Computed values

ωB97M-V//ωB97X-D3(BJ) predicts that gas-phase decomposition of the WCl4(OH)⁻ anion to OH⁻ and neutral WCl4 (remark: not checked against measurements) has a fragmentation energy at 0 K of 5.03 eV.